ordered Ru₂As₀.₅P₀.₅ in No. 99, tin incorporated on the arsenic sublattice (SnAs), 1 of 4 replaced; r2SCAN; lattice constant a 3.817 Å; lattice constant c 5.950 Å; mean distance from the doped site to its 9 nearest neighbours 2.707 Å; change in volume per atom 1.851 %
ordered Cd₀.₇₅Zn₀.₂₅Se₀.₂₅Te₀.₇₅ in No. 160; r2SCAN; lattice constant a 4.480 Å; lattice constant c 44.08 Å
ordered AlP₀.₂₅As₀.₅Sb₀.₂₅ in No. 160; PBE; lattice constant a 4.098 Å; lattice constant c 40.27 Å; density 3.493 g/cm³; mean distance to the nearest neighbour 2.474 Å; shortest distance between two atoms 2.385 Å
O₄PY, (100) film, roughly 10 angstroms thick; PBEsol; lattice constant a 5.995 Å; lattice constant b 6.880 Å; mean distance to the nearest neighbour 1.669 Å; height between the outermost atoms 9.274 Å